First-principles data

Compound; Symmetry; Functional; Remark; Result
cuprite Cu2O(110) covered by tetragonal LaOCl(001); -; r2SCAN+rVV10; -; "minimum distance across the interface d_min 2.20 Å; interfacial dipole shift -0.904 eV"
Ti on ZnTe(001); -; r2SCAN meta-GGA; -; interfacial energy 0.163 J m-2
antifluorite Be2C(111) covered by hexagonal Ti(10-11); -; r2SCAN+rVV10; -; "minimum distance across the interface d_min 2.29 Å; interfacial dipole shift 0.705 eV"
cubic HfO2(111) covered by cubic Li2Se(111); -; r2SCAN+rVV10; -; "work of interfacial separation 0.440 J m-2; minimum distance across the interface d_min 1.91 Å; interfacial dipole shift -0.140 eV"
Fm-3m CaF2(110) on Pnma GdAlO3(001); -; r2SCAN+rVV10 with HSE06 band edges; 4f levels left out; "hole barrier from CaF2 into GdAlO3 -2.90 eV; electron barrier from GdAlO3 into CaF2 -0.241 eV"
SrF2(111)–Ca(111) interface; -; r2SCAN+rVV10; this method failed a lab check: a work of adhesion's change between two substrates; "work of separation (WoS) 0.640 J m-2; work of adhesion (lesser of the work of separation and twice the metal surface energy) 0.642 J m-2; contact angle (CA) 81.9 deg"
zircon-type HfSiO4(100) covered by tetragonal MgF2(110); -; r2SCAN+rVV10; -; "work of interfacial separation 0.749 J m-2; minimum distance across the interface d_min 2.12 Å; interfacial dipole shift 0.771 eV"
BeZn2P2; P42/nmc; r2SCAN meta-GGA; -; "epitaxial strain on silicon (001) at the optimal symmetry-conserving lattice match 1.4 %; minimum matching area on Si(001) within 2% lattice mismatch 59 Å²; misfit strain for the best simple symmetry-preserving match to Si(001) 1.4 %; epitaxial strain on Si(001) (best simple match) 1.4 %"
In0.5625Al0.1875Ga0.25As–In0.1875Al0.5Ga0.3125As0.25Sb0.75 heterointerface, (001) orientation, at the in-plane lattice constant of InP; -; HSE06 with spin–orbit coupling; -; "electron barrier from In0.5625Al0.1875Ga0.25As into In0.1875Al0.5Ga0.3125As0.25Sb0.75 0.834 eV; hole barrier from In0.5625Al0.1875Ga0.25As into In0.1875Al0.5Ga0.3125As0.25Sb0.75 -0.613 eV; calculated energy gap of In0.5625Al0.1875Ga0.25As 0.882 eV; calculated energy gap of In0.1875Al0.5Ga0.3125As0.25Sb0.75 1.10 eV"
tetragonal Ga2Te5(100) covered by rhombohedral CdCl2(0001); -; r2SCAN+rVV10; -; "work of interfacial separation 0.150 J m-2; minimum distance across the interface d_min 3.67 Å; interfacial dipole shift -0.00705 eV"
Fm-3m Ar(100) on P4/mbm RbAlF4(001); -; r2SCAN+rVV10 with HSE06 band edges; -; "hole barrier from Ar into RbAlF4 -3.52 eV; electron barrier from RbAlF4 into Ar -2.77 eV"
monoclinic AlGa3N4(010) [wurtzite (11-20)] covered by rhombohedral LaAlO3(01-12); -; r2SCAN+rVV10; -; minimum distance across the interface d_min 1.78 Å
single-layer WSSe (Se side down) contacted by Hf(10-10); -; r2SCAN+rVV10; -; "unrelaxed work of adhesion 1.35 J m-2; interlayer distance 2.31 Å; WF of the contact 4.01 eV; change in E_vac after adding the 2D layer 0.766 eV"
Fm-3m BaO(100) on R-3m Ba3P2O8(01-15); -; r2SCAN+rVV10; -; "work of interfacial separation 0.647 J m-2; minimum distance across the interface d_min 2.48 Å; interfacial dipole shift -1.30 eV"
TiO2(112) [I41/amd]/cubic Cu3NbSe4(110) interface; -; r2SCAN+rVV10 with HSE06 band edges; -; "hole barrier from TiO2 into Cu3NbSe4 -2.91 eV; electron barrier from Cu3NbSe4 into TiO2 -1.46 eV"
orthorhombic LaInO3(100)/hexagonal SrCuAs(10-12) interface; -; r2SCAN+rVV10 with HSE06 band edges; -; "hole barrier from LaInO3 into SrCuAs -3.74 eV; electron barrier from SrCuAs into LaInO3 0.0826 eV"